Calculated properties

* YFeCoSi2 (No. 119): r²SCAN Y 4d projected DOS at the Fermi level (states/eV per Y atom) 0.43, Fe 3d projected DOS at the Fermi level (states/eV per Fe atom) 0.75, Co 3d projected DOS at the Fermi level (states/eV per Co atom) 0.41, Si 3p projected DOS at the Fermi level (states/eV per Si atom) 0.13
* Ba2CeCu2Te5 (C2/m): r²SCAN+rVV10 C46 4.4 GPa